Calculated properties

HSE06 hybrid DFT run on oxygen vacancy with 2 incorporated fluorine atoms near the interface of amorphous HfO2 on amorphous SiO2, 0.3 angstroms inside the HfO2 (amorphous) from interface 1 (remark: one site in one model; a lower structure may be missing; not checked against measurements) finished: BE (positive if bound) vs. 2 separate interstitial F 4.8 Å into a-SiO2, E_F set at the a-HfO2 VBM = 1.10 eV, F binding energy, positive when bound, referenced to 2 separate F_i 4.8 Å into a-SiO2, E_F at mid-gap of a-HfO2 = 5.55 eV